Calculated properties

Fe2Y4Cd3 (P2/m) by GGA-PBEsol -> bulk modulus 63 GPa
Pt2Se3 (R-3m) by rVV10 -> bulk modulus 71 GPa
Hf7P3 (P63mc) by PET-OMat-S (machine-learned potential) -> bulk modulus 135 GPa
GaCoCu2Se4 (I-42m) by MACE-MPA-0 (machine-learned potential) -> bulk modulus 60 GPa
ZnHfF6 (P-31c) by GGA-PBEsol -> bulk modulus 25 GPa
AlInTa2O8 (Cm) by PET-OMat-S (machine-learned potential) -> bulk modulus 167 GPa
Pt2AgCu3 (P4/mmm) by r²SCAN -> bulk modulus 176 GPa
Ga5NiMoTa (Pmm2) by SevenNet-l3i5 (machine-learned potential) -> bulk modulus 155 GPa
Au9PdAg2 (C2/m) by MACE-MPA-0 (machine-learned potential) -> bulk modulus 126 GPa
Pd2Nb (Immm) by PET-OMat-S (machine-learned potential) -> bulk modulus 182 GPa
Sc2O (P-3m1) by SevenNet-l3i5 (machine-learned potential) -> bulk modulus 105 GPa
Zr3NbCN3 (Amm2) by HSE -> bulk modulus 274 GPa
Ni7PtPdFe3 (Pmmm) by r²SCAN -> bulk modulus 211 GPa
Ag3Pd8 (C2/m) by SevenNet-0 (machine-learned potential) -> bulk modulus 130 GPa
cubic perovskite NiTlF3 by MACE-MPA-0 (machine-learned potential) (remark: not the ground state) -> bulk modulus 72 GPa
NbBiSr2O6 (C2/m) by MACE-MPA-0 (machine-learned potential) -> bulk modulus 123 GPa
HfLaPO6 (P312) by MACE-MPA-0 (machine-learned potential) -> bulk modulus 138 GPa
ZrSr2O2Se2 (I4/mmm) by r²SCAN -> bulk modulus 77 GPa
Ga2In4N3As3 (P-4m2) by GGA-PBEsol -> bulk modulus 89 GPa
Ga5N3P2 (R3m) by SevenNet-l3i5 (machine-learned potential) -> bulk modulus 100 GPa
rock-salt NbC (Fm-3m) by HISS -> bulk modulus 349 GPa; vs expt.: bulk modulus 307 GPa (initial value from lattice parameter compression, shock-based marker pressure scale, high-pressure X-ray diffraction)
ScMg2N (R-3m) by r²SCAN -> bulk modulus 63 GPa
BiMn2Na3O6 (C2) by SevenNet-0 (machine-learned potential) -> bulk modulus 76 GPa
Se (P21) by PET-OMAD-S+D3(BJ) (machine-learned potential) (remark: doubtful) -> bulk modulus 32 GPa; vs expt.: Se (P3121): bulk modulus 8.3 GPa (298 K)